Simulation summary

formula  system  method  remark  result
gaseous Al(O2CH)2  name: bis(formato)aluminium  ωB97X-D3(BJ)  -  zero-point energy correction 1.340 eV
gaseous GeH(OH)3⁺  doublet, cation of: trihydroxygermane  ωB97X-D3(BJ)  -  zero-point energy correction 1.337 eV; lowest normal-mode frequency (harmonic) 172 cm⁻¹; max. harmonic vib. freq. 3855 cm⁻¹
gaseous SnMe3Et  name: ethyltrimethyltin  ωB97X-D3(BJ)  -  zero-point energy correction 4.724 eV
gaseous RhF3  name: rhodium trifluoride  ωB97X-D3(BJ)  -  zero-point energy correction 0.154 eV
gaseous Ti(OtBu)3⁺  singlet, cation of: tris(tert-butoxo)titanium  ωB97X-D3(BJ)  -  zero-point energy correction 10.355 eV
gaseous MoF3Cl2⁺  singlet, cation of: dichlorotrifluoromolybdenum  ωB97X-D3(BJ)  -  zero-point energy correction 0.296 eV; lowest normal-mode frequency (harmonic) 64 cm⁻¹; max. harmonic vib. freq. 800 cm⁻¹
gaseous WO⁻  quartet, anion of: tungsten monoxide  ωB97X-D3(BJ)  -  zero-point energy correction 0.059 eV; harmonic vibrational wavenumber 949 cm⁻¹
gaseous MgH(OMe)  name: hydrido(methoxo)magnesium  ωB97X-D3(BJ)  -  zero-point energy correction 1.264 eV; lowest normal-mode frequency (harmonic) 97 cm⁻¹; max. harmonic vib. freq. 3040 cm⁻¹
gaseous Ta(O)H⁻  doublet, anion of: hydridooxotantalum  ωB97X-D3(BJ)  -  zero-point energy correction 0.188 eV
gaseous BiMe⁻  doublet, anion of: methylbismuth  ωB97X-D3(BJ)  -  zero-point energy correction 0.920 eV; lowest normal-mode frequency (harmonic) 421 cm⁻¹; max. harmonic vib. freq. 3122 cm⁻¹
gaseous NEt2⁻  singlet, anion of: diethylaminyl radical  ωB97X-D3(BJ)  -  zero-point energy correction 3.601 eV
gaseous PdCp(allyl)  name: (allyl)(cyclopentadienyl)palladium  ωB97X-D3(BJ)  -  zero-point energy correction 4.233 eV
gaseous PCl4  name: phosphorus tetrachloride  ωB97X-D3(BJ)  -  zero-point energy correction 0.172 eV; lowest normal-mode frequency (harmonic) 119 cm⁻¹; max. harmonic vib. freq. 580 cm⁻¹
gaseous CMe2⁺  doublet, cation of: dimethylcarbon  ωB97X-D3(BJ)  -  zero-point energy correction 2.036 eV
gaseous Be(OH)2  name: dihydroxoberyllium  ωB97X-D3(BJ)  -  zero-point energy correction 0.759 eV; lowest normal-mode frequency (harmonic) 209 cm⁻¹; max. harmonic vib. freq. 4007 cm⁻¹
gaseous Co(NH2)2⁺  quintet, cation of: diamidocobalt  ωB97X-D3(BJ)  -  zero-point energy correction 1.361 eV; lowest normal-mode frequency (harmonic) 152 cm⁻¹; max. harmonic vib. freq. 3590 cm⁻¹
gaseous N2F2⁻  doublet, in loosely held pieces, anion of: difluorodiazene  ωB97X-D3(BJ)  -  zero-point energy correction 0.202 eV
gaseous Sc(SH)2  name: bis(sulfanyl)scandium  ωB97X-D3(BJ)  -  zero-point energy correction 0.445 eV; lowest normal-mode frequency (harmonic) 43 cm⁻¹; max. harmonic vib. freq. 2652 cm⁻¹
gaseous P(OH)2  name: dihydroxophosphorus  ωB97X-D3(BJ)  -  zero-point energy correction 0.755 eV; lowest normal-mode frequency (harmonic) 186 cm⁻¹; max. harmonic vib. freq. 3875 cm⁻¹
gaseous CrO2HEt⁺  doublet, rearranged, cation of: ethylhydridodioxochromium  ωB97X-D3(BJ)  -  zero-point energy correction 2.222 eV
gaseous Ge(NH2)2  name: diamidogermanium  ωB97X-D3(BJ)  -  zero-point energy correction 1.388 eV; lowest normal-mode frequency (harmonic) 260 cm⁻¹; max. harmonic vib. freq. 3713 cm⁻¹
gaseous MoCp2Br⁺  singlet, cation of: bromobis(cyclopentadienyl)molybdenum  ωB97X-D3(BJ)  a ground state's spin is unsure  zero-point energy correction 4.733 eV
gaseous InCl2(OH)⁻  doublet, anion of: dichloro(hydroxo)indium  ωB97X-D3(BJ)  -  zero-point energy correction 0.389 eV; lowest normal-mode frequency (harmonic) 78 cm⁻¹; max. harmonic vib. freq. 3869 cm⁻¹
gaseous Ge(OH)(OtBu)⁻  doublet, anion of: (tert-butoxo)(hydroxo)germanium  ωB97X-D3(BJ)  -  zero-point energy correction 3.752 eV
gaseous BMeI2⁻  doublet, anion of: diiodo(methyl)borane  ωB97X-D3(BJ)  -  zero-point energy correction 1.104 eV; lowest normal-mode frequency (harmonic) 98 cm⁻¹; max. harmonic vib. freq. 3098 cm⁻¹
gaseous BCl2(NHtBu)⁺  doublet, cation of: (tert-butylamino)dichloroborane  ωB97X-D3(BJ)  -  zero-point energy correction 3.942 eV
gaseous MoCl5(NMe3)⁻  triplet, anion of: pentachloro(trimethylamine)molybdenum  ωB97X-D3(BJ)  -  zero-point energy correction 3.572 eV
gaseous GeH3(NHtBu)  name: (tert-butylamino)germane  ωB97X-D3(BJ)  -  zero-point energy correction 4.434 eV
gaseous Cd(OH)⁻  singlet, anion of: hydroxocadmium  ωB97X-D3(BJ)  -  zero-point energy correction 0.288 eV
gaseous TiCl2(OH)2⁺  doublet, cation of: dichlorodihydroxotitanium  ωB97X-D3(BJ)  -  zero-point energy correction 0.779 eV; lowest normal-mode frequency (harmonic) 114 cm⁻¹; max. harmonic vib. freq. 3858 cm⁻¹
gaseous LaCl2(SH)⁺  doublet, cation of: dichloro(sulfanyl)lanthanum  ωB97X-D3(BJ)  -  zero-point energy correction 0.292 eV; lowest normal-mode frequency (harmonic) 44 cm⁻¹; max. harmonic vib. freq. 2717 cm⁻¹
gaseous Al(EtCp)Me⁻  singlet, rearranged, anion of: (ethylcyclopentadienyl)(methyl)aluminium  ωB97X-D3(BJ)  -  zero-point energy correction 4.719 eV